* Ca2O2Br2Cl in Cm: GGA-PBEsol volume per atom 22.1 Å³/atom